DFT results

PET-OMat-S (machine-learned potential) gives neutral antisite Co on the Ni sublattice (Co_Ni) in intermetallic CoNi2Ga6 (No. 164) (36-atom cell, from the pure elements) a formation energy E_f of 0.40 eV.